amorphous Si2N2O surface with 1.7 NH2/nm², 3.4 OH/nm² and 3.4 NH/nm², etch step (*NH)2(*O)Si(OH) + HF(g) → (*NH)2(*O)SiF + H2O(g) (HF replacing OH), at the Si that starts bonded to O at 1.62, O at 1.66, N at 1.70 and N at 1.73 Å, whose 1.62 Å bond breaks, 1.18 nm² cell by r2SCAN+rVV10 (remark: its edge-sharing tetrahedra may be unusually reactive; one patch of a glass that a learned potential made; one site of one small amorphous model; the surface is metastable, as it has a lower form) => zero-point correction to the reaction energy (from the separated reactants to the separated products) 0.01 eV
gaseous V(O)H2, name: dihydridooxovanadium by B2GP-PLYP-D3(BJ)//ωB97X-D3(BJ) (remark: not checked against measurements) => vertical ionization energy 8.97 eV, adiabatic ionization energy (the cation is rearranged) 7.35 eV, vertical electron affinity 0.80 eV, adiabatic electron affinity 1.73 eV, anion vertical detachment energy 1.97 eV
clean Cu(111), reaction Si(nBu)(OH)3 → C4H11O3Si* + H* (by O-H scission; Si(nBu)(OH)3 = butyltrihydroxysilane), 0.88 nm² cell, gas at 10 Pa by transition-state theory on optB88-vdW//r2SCAN+rVV10 (remark: r2SCAN+rVV10 missed its lab check on sticking probabilities; assumes that the H is carried off; crowded by its periodic images) => log10 of the net rate per site in s⁻¹, ignoring competing reactions (150 °C) -0.4, log10 of the net rate per site in s⁻¹, ignoring competing reactions (250 °C) -0.6, log10 of the net rate per site in s⁻¹, ignoring competing reactions (350 °C) -0.8, log10 of the net rate per site in s⁻¹, ignoring competing reactions (450 °C) -0.9
dissociative electron ionisation of an isolated GeF(OH)2 molecule into Ge(OH)2⁺, atomic fluorine and 2 outgoing electrons by r2SCAN-D4//ωB97X-D3(BJ) (remark: not checked against measurements) => thermochemical threshold energy at 0 K 12.81 eV